Simulation summary

B3LYP-D4/C-PCM run on second transition state in the aqueous cleavage of the Si-O bond of Si(OH)-O at a corner of the cage Si4O6, whose other corners bear H (a cluster model of SiO2) by HF2⁻, 3 further explicit waters, etchant at 1 mol/L, associative path; at this point: Si-O breaks finished: d(Si–O) for the bond to the leaving group = 2.254 Å, magnitude of the imaginary wavenumber = 186 cm⁻¹
B3LYP-D4/C-PCM run on fourth intermediate in the aqueous cleavage of the Si-O bond of Si(OSiH3)2(OCH3)-OSiH3 (a cluster model of SiO2) by water, 3 further explicit waters, in pure water, associative path; at this point: adduct finished: d(Si–O) for the bond to the leaving group = 1.976 Å
B3LYP-D4/C-PCM run on the second transition state in the aqueous cleavage of the Si-O bond of SiH(OH)2-OSiH3 (a cluster model of hydrogen silsesquioxane) by acid hydrolysis with H3O⁺, 3 further explicit waters, etchant at 1 mol/L, associative path; at this point: Si-O breaks and H transfer finished: d(Si–O) for the bond to the leaving group = 1.982 Å, magnitude of the imaginary wavenumber = 516 cm⁻¹
B3LYP-D4/C-PCM run on third transition state in the aqueous cleavage of the Si-O bond of Si(OH)2F-OSi(OH)3 (a cluster model of SiO2) by acid hydrolysis with H3O⁺, 3 further explicit waters, etchant at 1 mol/L, associative path; at this point: H transfer finished: d(Si–O) for the bond to the leaving group = 1.860 Å, magnitude of the imaginary wavenumber = 497 cm⁻¹
B3LYP-D4/C-PCM run on first transition state in the aqueous cleavage of the Si-O bond of Si(OH)3-OH by F⁻, 3 further explicit waters, etchant at 1 mol/L, associative path; at this point: Si-F forms finished: d(Si–O) for the bond to the leaving group = 1.687 Å, magnitude of the imaginary wavenumber = 157 cm⁻¹, length of the forming Si–F bond = 2.145 Å, ∠(forming bond, bond to LG) = 179 °
B3LYP-D4/C-PCM run on first intermediate in the aqueous cleavage of the Si-O bond of SiH(OSiH3)2-OSiH3 (a cluster model of hydrogen silsesquioxane) by water, 3 further explicit waters, in pure water, associative path; at this point: adduct finished: d(Si–O) for the bond to the leaving group = 1.680 Å
B3LYP-D4/C-PCM run on TS1 for Si-O cleavage of Si(OSiH3)F2-OSiH3 (SiO2 cluster model) by aqueous F⁻, 3 further explicit waters, etchant at 1 mol/L, associative path; at this point: Si-F forms finished: d(Si–O) for the bond to the leaving group = 1.610 Å, magnitude of the imaginary wavenumber = 143 cm⁻¹, length of the forming Si–F bond = 2.358 Å, ∠(forming bond, bond to LG) = 81 °
B3LYP-D4/C-PCM run on the first transition state in the aqueous cleavage of the Si-O bond of Si(OSiH3)F2-OSiH3 (a cluster model of SiO2) by HF2⁻ with NH4⁺, 3 further explicit waters, etchant at 1 mol/L, its parts already together, associative path; at this point: Si-F forms finished: d(Si–O) for the bond to the leaving group = 1.612 Å, magnitude of the imaginary wavenumber = 155 cm⁻¹, length of the forming Si–F bond = 2.277 Å, ∠(forming bond, bond to LG) = 82 °